Computed values

Q: What does optB88-vdW//rev-vdW-DF2 give for the reaction Mo((CH3)3CN)(N(CH3)2)2* → Mo(N(CH3)2)2* + (CH3)3CN* on Mo(110) (remark: the same calculation in rev-vdW-DF2 missed its lab check; the saddle has no imaginary mode on a rigid slab)?
A: The energy barrier for the surface reaction from the adsorbed initial state is 0.73 eV.

Q: What does r2SCAN+rVV10//rev-vdW-DF2 give for CH2C(C)CH* → CH2CC* + CH* on CN-precovered Ru(0001) (3.9 CN/nm²) (lateral cell area: 1.02 nm²) (remark: the same calculation in rev-vdW-DF2 missed its lab check on clean surfaces' barriers)?
A: The energy barrier for the surface reaction from the adsorbed initial state is 0.75 eV and the change in transition-state energy from the clean surface, with both energies relative to the gas is 0.58 eV.